{"formula": "Ti₃Mn₃InSb", "sg": "Amm2", "case": "+0.8% biaxial strain parallel to (001)", "xc": "PBEsol", "remark": "doubtful", "total magnetic moment per atom [μB/atom]": 0.58}
{"formula": "Sc₂InGaN₄", "sg": "C2", "xc": "PBE", "mean atomic volume [Å³/atom]": 11.5}
{"formula": "ordered W₀.₅Mo₀.₅Se₂", "sg": "P6̄m2", "case": "-0.75% biaxial strain parallel to (0001)", "xc": "PBE+D3(BJ)", "εzz (z normal to the (0001) plane) [%]": 0.309}
{"formula": "cubic RbCdCl3", "sg": "Pm-3m", "case": "on the lattice of CsCdCl3", "xc": "PET-OMAD-S (machine-learned potential)", "lowest zone-centre optic mode frequency (negative when imaginary) [cm^-1]": 25.83}
{"formula": "Y₅Si₃C", "sg": "P6₃/mcm", "xc": "r2SCAN", "E_f [eV atom⁻¹]": -0.75}
{"formula": "Li2FeCoP2", "sg": "P-4m2", "case": "+0.5% biaxial strain in the (001) plane", "xc": "PBEsol", "remark": "doubtful: the average over energy may be far from the value at the Fermi level itself, and can even change the other way", "density of states within about 0.2 eV of the Fermi energy [states/eV per atom]": 0.240}
{"formula": "Tl₂Na₂OBr₂", "sg": "I4/mmm", "xc": "PBE+D3(BJ)", "electron effective mass [m0]": 0.61}
{"formula": "GaSe", "case": "sheet", "xc": "HSE06@PBE", "conduction band minimum below the vacuum level [eV]": 3.30}